Al(CH3)F on Al/Rh-terminated RhAl(110) by rev-vdW-DF2 -> minimum adsorbate–surface Al–Rh distance 2.56 Å, shortest Al(adsorbate)–Al(surface) bond length 2.74 Å, minimum adsorbate–surface F–Al distance 1.92 Å, d_Al–C of the adsorbed species 1.95 Å, d_C–H of the adsorbed species 1.10 Å, d_Al–F of the adsorbed species 1.83 Å